DFT results

The (100) surface of LaCuRhGe2 (I-4m2) (6.3 Å film) was studied in r2SCAN, where its surface energy γ equals 1.3 J/m2.